DFT results

## gaseous Ru(EtCp)Et, name: ethyl(ethylcyclopentadienyl)ruthenium
ωB97X-D3(BJ) results
minimum center–ligand bond length r(Ru–C): 2.051 angstrom
longest center-to-ligand Ru–C distance: 2.216 angstrom
C-Ru-EtCp angle: 141 degrees

## gaseous Ru(allyl)I⁻, doublet, anion of: (allyl)iodoruthenium
ωB97X-D3(BJ) results
minimum center–ligand bond length r(Ru–C): 2.043 angstrom
longest center-to-ligand Ru–C distance: 2.086 angstrom
distance between the ruthenium and iodine atoms: 2.654 angstrom
I-Ru-allyl angle: 176 degrees